formula & symmetry & functional & enthalpy of mixing ΔH$_{mix}$ from the P3m1 end members CdZn$_{2}$Se$_{3}$ and CdZn$_{2}$Te$_{3}$ [meV per atom] \\
\hline
CdZn$_{2}$Te$_{2}$Se & P3m1, trigonal & PET-OMat-S+D3(BJ) (machine-learned potential) & 27.43 \\